r2SCAN on r2SCAN+rVV10 geometries run on Ru(0001) (clean surface), surface Ru atom (bonded to 9 Ru, and to Al of the adsorbate; level with the adsorbate-free surface's top heavy atom) beside intact adsorbed AlEt3, surface coverage 0.99 nm⁻² (remark: partly dissociated, with a bond stretched by over 18%) finished: ground-state Bader charge of Ru = -0.39 e, Bader charge on Ru in the core-hole state, including the charge of the hole = -0.61 e